Simulation summary

According to r2SCAN+rVV10, the reaction SiH4(g) + NH2* → NH(SiH3)* + H2(g) (exchange with a surface group; the two bonds swap partners) at a surface Ga atom on otherwise H-covered GaN(0001) (H on three top atoms in four, a neighbouring Ga bears H, 1.05 nm² cell) (remark: the saddle covers only a later part of the step; the surface rearranged as it relaxed) has a Si-N distance at the transition state (a bond that the reaction forms) of 1.74 Å, a H-H distance at the transition state (a bond that the reaction forms) of 0.89 Å, a Si-H distance at the transition state (a bond that the reaction breaks) of 4.01 Å, a N-H distance at the transition state (a bond that the reaction breaks) of 1.58 Å and a lower bound on the transition state's imaginary frequency of 506 cm-1.